DFT results

According to PBEsol, the (010) surface of monoclinic wolframite-type CuWO4 (P2/c) (16.6 Å film) (remark: not the ground state) has a WF of 7.4 eV.
According to PBEsol, Cr9Li2Si16 (P1) (far configuration) (remark: doubtful: the moment doesn't fit the electron count, so bands are partly filled on this k-mesh) has a net magnetic moment of the simulation cell (spin only) of 2.721 μ_B and a maximum spin magnetic moment on a single atom of 0.385 μ_B.
At the PBEsol level, Hg substituting for B (site 3 of 5) in GaB5P6 (P1) (1 in 10) (remark: doubtful: it relaxed to a cell whose proportions differ from the given one's by over 8%) shows a DOS within ~0.4 eV of EF of 0.074 states/eV per atom.
According to PET-MAD-S 1.6 (machine-learned potential), Ge incorporated on the Ga sublattice in rock salt GaTe (Fm-3m) (site fraction 1/27) has an energy of substitution of 0.5 eV.
At the r2SCAN level, Hf3TiPt6Ni6 (Fmm2) shows an E_mix (ref. Ti2Pt3Ni3 and Hf2Pt3Ni3, both Pmmm) of 5.499 meV/atom.
According to r2SCAN+rVV10, a neutral F interstitial in Cs2CdNiF6 (Fm-3m) (30-atom cell) (remark: not the ground state) has a net magnetic moment of the simulation cell (spin only) of 7 μ_B and a maximum spin magnetic moment on a single atom of 1.881 μ_B.
At the LAK level, ZrCo5NiSi6 (Cmm2) (remark: doubtful: the run may have ended in a false, metastable or unconverged electronic or spin state) shows a net magnetization of 0.4 Bohr magnetons per atom.
According to MACE-MPA-0 (machine-learned potential), Al incorporated on the Ga sublattice in In2GaSb3 (P21) (site fraction 1/4) has an energy of substitution of 0.0 eV.
At the WC level, the (010) surface of Mg6S5Se (C2/m) (5.5 Å film) (remark: doubtful: it includes the strain energy of another functional's geometry) shows a surface energy γ of 1.2 J/m².
According to HSE06, the (100) surface of RuIrO4 (I41md) (9.5 Å film) (remark: doubtful: it includes the strain energy of another functional's geometry) has a surface energy γ of 1.6 J/m².
At the r2SCAN level, LaTiSb2 (P4/nmm) shows a formation energy of -0.9 eV per atom.
At the r2SCAN+SOC level, Sn incorporated on the In sublattice in Nb3In (P4/mmm) (site fraction 1/8) shows an energy of substitution of -0.2 eV.
At the r2SCAN level, Si incorporated on the P sublattice (site 5 of 6) in ordered GaP0.75As0.25 (Pm) (site fraction 1/12) shows an energy of substitution of 1.9 eV.
According to r2SCAN+rVV10+SOC, the (110) surface of ordered LaIn0.5Ga0.5 (P4/mmm) (thickness t = 10.7 Å) has a DOS within ~0.2 eV of EF of 0.793 states/eV per atom.
At the PBEsol level, the (110) surface of La6CN2 (P-1) (9.2 Å film) shows a DOS within ~0.2 eV of EF of 0.975 states/eV per atom.
According to r2SCAN, the (100) surface of Nb4W5 (I4/mmm) (thickness t = 4.8 Å) has a surface energy γ of 3.8 J/m².